DFT results

Crystal, Symmetry, Case, experimental value, Method, Remark, Result
orthorhombic GeIr3MgSb, #62, NM calculation, -, r²SCAN, -, density ρ 12.96 g cm⁻³; cohesion energy 5.15 eV/atom; total density of states (TDOS) at EF 0.348 per eV per atom
orthorhombic indium gallium antimonide (InGaSb2), #26, -, "Ga0.5In0.5Sb (alloy, F-43m): band gap = 0.34 eV", HSE06, -, theoretical Eg^dir 0.43 eV; theoretical band gap in the presence of spin-orbit coupling 0.20 eV
orthorhombic CuHf3InPt3Sn2 (132), #44, -, -, r²SCAN, -, γ_surf 1.74 J/m2
Na4Pb2Si3O12, R-3c, -, -, HSE06, -, theoretical Eg^dir 3.29 eV
orthorhombic Fe-Pd compound Fe3Pd5, #65, "neutral vacant Pd site, Pd-rich", -, r²SCAN, -, defect formation energy 1.64 eV
tetragonal BaSSbSc, #129, -, -, r2SCAN+rVV10, -, V/N 28.6 Å³/atom
orthorhombic B2CoNiVW (120), #31, NM calculation, -, r²SCAN, -, work function 4.96 eV
Li3Ti3V5Co8Ge8, R3m, "(11-20) surface, no spin", -, r²SCAN, may be polar, γ_surf 2.32 J/m2